Simulation summary

[transition-state theory on RPBE//r²SCAN+rVV10] hydroxylated α-cristobalite SiO2(101) with 4.9 single silanols per nm², reaction O-Sn(NMe2)3* + H2O → O-Sn(NMe2)2(OH)* + HNMe2 (co-reactant's ligand exchange; following O-H* + Sn(NMe2)4 → O-Sn(NMe2)3* + HNMe2; the grafted Sn is bonded to one O of the surface), 1.63 nm² simulation cell (remark: r2SCAN+rVV10 missed its lab check on barriers; a barrierless path may exist; a lower path may exist; the products lie above the transition state): log10 of the reaction rate per free site in s⁻¹ from the gas at 1 Torr and 200 °C = -0.3, log10 of the reaction rate per free site in s⁻¹ from the gas at 1 Torr and 300 °C = -0.1, log10 of the reaction rate per free site in s⁻¹ from the gas at 1 Torr and 400 °C = 0.1, log10 of the rate coefficient in s⁻¹ for crossing the barrier out of the adsorbed state at 100 °C = 6.2, log10 of the rate coefficient in s⁻¹ for crossing the barrier out of the adsorbed state at 200 °C = 7.4, log10 of the rate coefficient in s⁻¹ for crossing the barrier out of the adsorbed state at 300 °C = 8.1
[transition-state theory on ωB97M-V//r²SCAN+rVV10] Cl-terminated Si0.5Ge0.5(001)-(2×1), pseudomorphically strained to Si (−2.0%), reaction GeH4(g) + Cl* → H* + GeH3Cl(g) (exchange with a surface group; the two bonds swap partners) at a surface Si atom, 2.36 nm² simulation cell (remark: not checked against measurements; one random arrangement of the alloy): log10 of the reaction rate per free site in s⁻¹ from the gas at 1 Torr and 400 °C = -8.2, log10 of the reaction rate per free site in s⁻¹ from the gas at 1 Torr and 600 °C = -5.6, log10 of the reaction rate per free site in s⁻¹ from the gas at 1 Torr and 800 °C = -3.9, log10 of the reaction rate per free site in s⁻¹ from the gas at 1 Torr and 1000 °C = -2.7
[transition-state theory on r²SCAN+rVV10] otherwise Cl-covered Si(001)-2×1, reaction SiCl4(g) → SiCl3* + Cl* (dissociative adsorption) at the two atoms of one dimer (bare Si and bare Si), 2.36 nm² cell (remark: this method missed its lab check on barriers): log10 of the reaction rate per free site (s⁻¹) from the gas phase at 1 Torr and 400 °C = 0.1, log10 of the reaction rate per free site (s⁻¹) from the gas phase at 1 Torr and 600 °C = 0.4, log10 of the reaction rate per free site (s⁻¹) from the gas phase at 1 Torr and 800 °C = 0.7, log10 of the reaction rate per free site (s⁻¹) from the gas phase at 1 Torr and 1000 °C = 0.9, common logarithm of the rate coefficient in s⁻¹ for reaction from the adsorbed state at T = 400 °C = 7.7, common logarithm of the rate coefficient in s⁻¹ for reaction from the adsorbed state at T = 600 °C = 8.7
[transition-state theory on rev-vdW-DF2//r²SCAN+rVV10] β-Si3N4(0001) with 6.0 NH2 and 6.0 NH per nm², etch step (*N)2SiF2 + NH3(g) → (*N)SiF2(NH2) + *NH (NH3 breaking the Si-N back bond; once the site has reacted with 1 HF; the site also has a dative bond to *NH2), 1.50 nm² cell (remark: r2SCAN+rVV10 missed its lab check on barriers): log10 of the reaction rate per free site (s⁻¹) from the gas at 1 Torr and 25 °C = -17.0, log10 of the reaction rate per free site (s⁻¹) from the gas at 1 Torr and 250 °C = -9.0, log10 of the reaction rate per free site (s⁻¹) from the gas at 1 Torr and 600 °C = -4.7, log10 of the unimolecular rate constant in s⁻¹ at 25 °C, adsorbed state to transition state = -13.1, log10 of the unimolecular rate constant in s⁻¹ at 250 °C, adsorbed state to transition state = -2.7, log10 of the unimolecular rate constant in s⁻¹ at 600 °C, adsorbed state to transition state = 2.8
[transition-state theory on ωB97M-V//r²SCAN+rVV10 with a CCSD(T) cluster correction] H-covered (000-1) surface of the 4H polytype of SiC, with bilayer steps, reaction NH3(g) + H* → NH2* + H2(g) (exchange with a surface group; the two bonds swap partners) at a surface Si atom at a step's edge, 2.62 nm² simulation cell (remark: not checked against measurements): log10 of the reaction rate per free site in s⁻¹ from the gas at 1 Torr and 1100 °C = -5.5, log10 of the reaction rate per free site in s⁻¹ from the gas at 1 Torr and 1350 °C = -4.0, log10 of the reaction rate per free site in s⁻¹ from the gas at 1 Torr and 1600 °C = -2.8
[transition-state theory on HSE06-D3(BJ)//r²SCAN+rVV10] hydroxylated monoclinic HfO2(-111), with 2.3 terminal OH and 2.3 bridging OH per nm², reaction O-Hf(NMe2)3* + H2O → O-Hf(NMe2)2(OH)* + HNMe2 (co-reactant's ligand exchange; following O-H* + Hf(NMe2)4 → O-Hf(NMe2)3* + HNMe2; the grafted Hf is bonded to two O of the surface), 1.31 nm² cell (remark: r2SCAN+rVV10 missed its lab check on barriers; the barrier may be largely the molecule's release from another site): log10 of the reaction rate per free site in s⁻¹ from the gas at 1 Torr and 300 °C = 0.1, log10 of the reaction rate per free site in s⁻¹ from the gas at 1 Torr and 400 °C = 0.4, log10 of the rate coefficient in s⁻¹ for crossing the barrier out of the adsorbed state at 100 °C = -5.5, log10 of the rate coefficient in s⁻¹ for crossing the barrier out of the adsorbed state at 200 °C = -1.6, log10 of the rate coefficient in s⁻¹ for crossing the barrier out of the adsorbed state at 300 °C = 1.0, log10 of the rate coefficient in s⁻¹ for crossing the barrier out of the adsorbed state at 400 °C = 2.8
[transition-state theory on HSE06-D3(BJ)//r²SCAN+rVV10] clean GaAs(110), reaction PH3(g) → PH2* + H* (dissociative adsorption; PH2 goes to the Ga atom and H to the As atom) at two top atoms that surface each other across a trough (bare Ga and bare As), 1.35 nm² cell (remark: r2SCAN+rVV10 missed its lab check on barriers): log10 of the reaction rate per free site in s⁻¹ from the gas at 1 Torr and 400 °C = 4.2, log10 of the reaction rate per free site in s⁻¹ from the gas at 1 Torr and 550 °C = 3.9, log10 of the reaction rate per free site in s⁻¹ from the gas at 1 Torr and 700 °C = 3.7, log10 of the rate coefficient in s⁻¹ for crossing the barrier out of the adsorbed state at 400 °C = 7.8, log10 of the rate coefficient in s⁻¹ for crossing the barrier out of the adsorbed state at 550 °C = 8.6, log10 of the rate coefficient in s⁻¹ for crossing the barrier out of the adsorbed state at 700 °C = 9.2
[transition-state theory on RPBE//r²SCAN+rVV10] otherwise Cl-passivated Ge(001)-2×1 surface, reaction Si2H6(g) → SiH3* + SiH3* (dissociative adsorption) at the two atoms of one dimer (bare Ge and bare Ge), 2.56 nm² simulation cell (remark: r2SCAN+rVV10 missed its lab check on barriers; the saddle may be that of another motion): log10 of the reaction rate per free site in s⁻¹ from the gas at 1 Torr and 300 °C = -4.4, log10 of the reaction rate per free site in s⁻¹ from the gas at 1 Torr and 400 °C = -3.5, log10 of the reaction rate per free site in s⁻¹ from the gas at 1 Torr and 500 °C = -2.8
[transition-state theory on ωB97M-V//r²SCAN+rVV10] hydroxylated α-Al2O3(0001), with 15.3 bridging OH per nm², reaction O-H* + Si2Cl6 → O-Si(SiCl3)Cl2* + HCl (first ligand exchange; SiCl3 = trichlorosilyl), 1.37 nm² cell (remark: r2SCAN+rVV10 missed its lab check on barriers): log10 of the reaction rate per free site in s⁻¹ from the gas at 1 Torr and 100 °C = -2.4, log10 of the reaction rate per free site in s⁻¹ from the gas at 1 Torr and 200 °C = -1.9, log10 of the reaction rate per free site in s⁻¹ from the gas at 1 Torr and 300 °C = -1.5, log10 of the reaction rate per free site in s⁻¹ from the gas at 1 Torr and 400 °C = -1.3